Computed values

## C15 HfCo2 (space group Fd-3m)
optB88-vdW results
spin moment per Hf atom: 0.06 Bohr magnetons
spin moment per Co atom: 0.37 Bohr magnetons

## C15 Zn₂Hf (space group Fd-3m, No. 227)
MS2 results
spin moment per Hf atom: 0.38 Bohr magnetons